Simulation summary

r²SCAN+rVV10 run on Ra9Hg2Se9 in I4/mmm finished: theoretical lowest direct bandgap = 0.81 eV
HSE run on AuVO4 in Imma finished: theoretical lowest direct bandgap = 0.74 eV
HSE run on Ti8Sn15TeO48 in P1 finished: theoretical lowest direct bandgap = 2.97 eV, theoretical band gap including spin-orbit coupling = 2.81 eV, volumetric mass density = 6.09 g/cc, energy relative to competing phases = 45 meV/atom
HSE run on CaY7Si3O16(AsO4) in P1 finished: theoretical lowest direct bandgap = 5.94 eV, theoretical band gap including spin-orbit coupling = 5.94 eV
HSE run on ZnIn2SiAs4 in I-4 finished: theoretical lowest direct bandgap = 1.05 eV
HSE run on Mg2Ta2V2O9 in P-3c1 finished: theoretical lowest direct bandgap = 2.66 eV, volumetric mass density = 6.65 g/cc, energy relative to competing phases = 3 meV/atom
HSE run on Co4Sc3Cr2V3O16 in P2 finished: theoretical lowest direct bandgap = 2.90 eV
HSE run on LaYO3 in R-3 finished: theoretical lowest direct bandgap = 5.88 eV